DFT results

Calculations on Pmmn Cu3Sn(100) on Fm-3m Be2C(111) with r2SCAN+rVV10 with HSE06 band edges (remark: this method failed a lab check: a barrier's change between two metals on one substrate) yield a ΦBn of 1.43 eV and a ΦBp of 0.476 eV.
Calculations on the MgAl2O4(110)/Ba2CaWO6(112) heterointerface with r2SCAN+rVV10 with HSE06 band edges yield a VBO (film − the substrate) of -0.569 eV and a CBO (film − the substrate) of 2.46 eV.
Calculations on PtS2 on PtSe2 with r2SCAN+rVV10 with HSE06 band edges yield a CBO (top layer − the bottom layer) of -0.110 eV.
With HSE06 + SOC, we obtain for Ge0.875Sn0.125/Si0.375Ge0.625, strained to Ge0.875Sn0.125 (001) a CBO (second layer − the first layer) of -0.0732 eV, a VBO (first layer − the second layer) of 0.197 eV, a theoretical bandgap of the first layer of 0.268 eV and a theoretical bandgap of the second layer of 0.392 eV.
With r2SCAN+rVV10, we obtain for Cmcm SrSn(001) on R-3m BaGeF6(11-20) (remark: this method failed a lab check: work of separation) an interface separation energy of 0.403 J/m2.
With HSE06 with r2SCAN's spin-orbit shift, we obtain for SnSe2 on MgAl2S4 a theoretical bandgap of the bottom layer of 3.02 eV and a theoretical bandgap of the top layer of 1.45 eV.
Calculations on the Na3Sb(0001)/CaCN2(01-12) heterointerface with r2SCAN+rVV10 with HSE06 band edges yield a VBO (film − the substrate) of 2.13 eV and a CBO (film − the substrate) of -1.84 eV.
Calculations on P63/mmc MoTe2(0001) on R-3m Ba3P2O8(0001) with r2SCAN+rVV10 yield an interface separation energy of 0.271 J/m2, a minimum atom–atom distance between film and substrate of 3.52 angstrom and an interfacial dipole of 0.375 eV.
With r2SCAN+rVV10, we obtain for I41/amd Mo2N(100) on P63mc ZnS(10-10) [4H polytype] a minimum atom–atom distance between film and substrate of 2.35 angstrom and an interfacial dipole of -0.920 eV.
With HSE06 + SOC, we obtain for In0.25Ga0.75As0.0625Sb0.9375/Al0.375Ga0.625Sb, strained to GaSb (001) a CBO (second layer − the first layer) of 0.498 eV, a VBO (first layer − the second layer) of 0.214 eV, a theoretical bandgap of the first layer of 0.345 eV and a theoretical bandgap of the second layer of 1.06 eV.
Calculations on a Ba3MgNb2O9(0001)/Al4C3(0001) stack with r2SCAN+rVV10 yield an interface separation energy of 1.07 J/m2, a minimum atom–atom distance between film and substrate of 1.92 angstrom and an interfacial dipole of -1.98 eV.
With r2SCAN+rVV10, we obtain for a SrS(100)/Ba2SnO4(001) stack, fit 2 an interface separation energy of 0.392 J/m2, a minimum atom–atom distance between film and substrate of 2.72 angstrom and an interfacial dipole of 0.782 eV.
Calculations on the Nb4Co2PdSe12 bilayer with r2SCAN+rVV10 (remark: this method failed a lab check: work of separation) yield a separation work of 0.351 J/m2.
Calculations on the SrO(100)/tetragonal ZrO2(100) heterointerface, fit 3 with r2SCAN+rVV10 with HSE06 band edges yield a VBO (film − the substrate) of 0.174 eV and a CBO (film − the substrate) of -0.744 eV.
With r2SCAN+rVV10, we obtain for MoN(10−11) covered by Os(0001) a work of interfacial separation per unit area of 4.66 J/m2, a Wad (capped at 2γ_metal) of 4.66 J/m2, a contact angle θ of 73.9 deg and an equilibrium interface separation deq of 1.94 angstrom.
With r2SCAN+rVV10 with HSE06 band edges, we obtain for CaB2O4(001) contacted by YGe(010) (remark: this method failed a lab check: a barrier's change between two metals on one substrate) a ΦBn of 1.57 eV and a ΦBp of 5.65 eV.
Calculations on the InAs(110)/ZnGa2O4(110) heterointerface with r2SCAN+rVV10 with HSE06 band edges yield a VBO (film − the substrate) of 2.95 eV and a CBO (film − the substrate) of -1.18 eV.
With DFT-r2SCAN, we obtain for Ga8Be3GeSi2B2As16 (P1) a ΔEf of -0.29 eV atom⁻¹.
With DFT-r2SCAN, we obtain for Mo2Ni3P (P63/mmc) a crystal density of 9.34 g/cm3, an energy relative to the most stable decomposition products of -9 meV/atom, a cohesive energy per atom of 5.09 eV atom⁻¹ and a total DOS at the Fermi energy of 0.49 per eV per atom. In the lab, it shows a density of 9.15 g/cm³ (MgZn2 type, X-ray density, X-ray diffraction).
Calculations on hexagonal GaN(0001)A contacted by Hf3AlN(001), fit 3 with r2SCAN+rVV10 with HSE06 band edges (remark: this method failed a lab check: a barrier's change between two metals on one substrate) yield a ΦBn of 0.899 eV and a ΦBp of 2.30 eV.
Calculations on a NaF(100)/BP(110) stack, fit 2 with r2SCAN+rVV10 yield an interface separation energy of 0.258 J/m2, a minimum atom–atom distance between film and substrate of 2.98 angstrom and an interfacial dipole of -0.228 eV.
Calculations on AlN(0001)A contacted by Ti2AlN(0001), fit 3 with r2SCAN+rVV10 with HSE06 band edges (remark: this method failed a lab check: a barrier's change between two metals on one substrate) yield a ΦBn of 2.58 eV and a ΦBp of 3.06 eV.
With r2SCAN+rVV10 with HSE06 band edges, we obtain for P4/mbm KAlF4(001) on P4/mmm TlAlF4(001) a VBO (film − the substrate) of -2.23 eV and a CBO (film − the substrate) of 2.20 eV.
With r2SCAN+rVV10, we obtain for a Cu(100)/TaC(100) stack an interface separation energy of 2.35 J/m2, a minimum atom–atom distance between film and substrate of 2.02 angstrom and a contact potential Vc of 1.12 eV.
With r2SCAN+rVV10, we obtain for Fm-3m Pt(100) on P-3m1 La2O3(0001), fit 2 (remark: this method failed a lab check: work of separation) an interface separation energy of 1.59 J/m2.
With HSE06 + SOC, we obtain for GaAs0.5Sb0.5/In0.125Al0.875As on In0.14Ga0.86As(001) a CBO (second layer − the first layer) of 0.0365 eV, a VBO (first layer − the second layer) of 1.07 eV, a theoretical bandgap of the first layer of 0.847 eV and a theoretical bandgap of the second layer of 1.95 eV.
Calculations on La14P12Br3 (I4/m) with r2SCAN+rVV10 yield a ΔEf of -1.82 eV atom⁻¹.
Calculations on a LaN(100)/NdN(100) stack with r2SCAN+rVV10 yield an interface separation energy of 1.78 J/m2, a minimum atom–atom distance between film and substrate of 2.59 angstrom and an interfacial dipole of -0.513 eV.
With HSE06 + SOC, we obtain for In0.625Al0.375As/Al0.25Ga0.75As0.9375Sb0.0625 on InP(001) a CBO (second layer − the first layer) of 0.0623 eV, a VBO (first layer − the second layer) of -0.252 eV, a theoretical bandgap of the first layer of 1.15 eV and a theoretical bandgap of the second layer of 0.959 eV.
Calculations on Fm-3m TiN(100) on R-3m SrSn2As2(0001) with r2SCAN+rVV10 yield an interface separation energy of 0.577 J/m2, a minimum atom–atom distance between film and substrate of 3.02 angstrom and a contact potential Vc of -0.931 eV.
With r2SCAN+rVV10, we obtain for a BaO(100)/ZnSb(100) stack an interface separation energy of 0.420 J/m2, a minimum atom–atom distance between film and substrate of 2.15 angstrom and an interfacial dipole of -2.08 eV.
With r2SCAN+rVV10, we obtain for F-43m ZnS(110) on I41/amd TiO2(101) an interface separation energy of 1.00 J/m2, a minimum atom–atom distance between film and substrate of 1.99 angstrom and an interfacial dipole of 0.307 eV.